Simulation summary

When AgCuGa2Te2Se2 (C2) is calculated with HSE06, the calculated direct band gap is 1.19 eV.